Within rVV10, ordered InSe2.5S0.5 in #1 (+2% uniaxial deformation along [001]) is found to have a strain energy per atom of 1.028 meV/atom and a longitudinal stress in uniaxial tension (+) or compression (−) of 0.574 GPa.